At the r²SCAN level, B$_4$P$_2$BiSb [P3m1, no. 156] shows an optical reflectivity at a wavelength of 589 nm of 30.63 %, an index of refraction at 589 nm of 3.471, an imaginary refractive index (589 nm) of 0.149, an index of refraction at 193 nm of 1.976 and an imaginary refractive index (193 nm) of 3.368.

At the r²SCAN level, KAgPtF6 [P312] (-1% biaxial strain in the (0001) plane) shows an optical reflectivity at a wavelength of 589 nm of 8.278 %, an index of refraction at 589 nm of 1.808, an imaginary refractive index (589 nm) of 0.004, an index of refraction at 193 nm of 1.427 and an imaginary refractive index (193 nm) of 0.785.

According to r²SCAN, A15 Cr$_3$Ge has an optical reflectivity at a wavelength of 589 nm of 67.21 %, an index of refraction at 589 nm of 4.354, an index of refraction at 193 nm of 1.665 and an imaginary refractive index (193 nm) of 1.983.

According to SG4, CaYPd$_4$Si$_2$P$_2$ [P4mm, no. 99] (+3% [110] uniaxial strain) has an optical reflectivity at a wavelength of 589 nm of 47.40 %, an index of refraction at 589 nm of 2.667, an index of refraction at 193 nm of 1.884 and an imaginary refractive index (193 nm) of 1.766.

At the GGA-PBEsol level, Mg$_3$Al [I4/mmm, no. 139] shows an optical reflectivity at a wavelength of 589 nm of 88.62 %, an index of refraction at 589 nm of 0.990, an imaginary refractive index (589 nm) of 5.553, an index of refraction at 193 nm of 0.102 and an imaginary refractive index (193 nm) of 1.590.

According to GGA-PBEsol, Mg$_2$AgO$_6$Br [R3, no. 146] (at the lattice parameters of Mg$_2$AgO$_6$I) has an optical reflectivity at a wavelength of 589 nm of 26.70 %, an index of refraction at 589 nm of 2.772, an imaginary refractive index (589 nm) of 0.947, an index of refraction at 193 nm of 0.884 and an imaginary refractive index (193 nm) of 1.480.

At the r²SCAN level, ZrIrCuAl [P4$_2$/mmc, no. 131] shows an optical reflectivity at a wavelength of 589 nm of 56.80 %, an index of refraction at 589 nm of 3.244, an imaginary refractive index (589 nm) of 3.467, an index of refraction at 193 nm of 1.776 and an imaginary refractive index (193 nm) of 2.567.

At the mBJ level, trigonal elemental selenium (+3% shear, axes [11-20] and [0001]) shows an optical reflectivity at a wavelength of 589 nm of 28.64 %, an index of refraction at 589 nm of 3.272, an imaginary refractive index (589 nm) of 0.304, an index of refraction at 193 nm of 1.882 and an imaginary refractive index (193 nm) of 0.906. Measurements on unstrained Se (trigonal, class 32, P3121) find a refractive index of 2.737 (single crystal, at 1150 nm, in the basal plane).